| compound | space group | functional | result |
|---|---|---|---|
| KPbTiTaO₆ | P4/mmm | DFT (r2SCAN) | computed E_gap 2.21 eV |
| AgPb₂Zn₂GaW₂O₁₂ | I4₁/acd | r2SCAN+U | bulk modulus 122 GPa |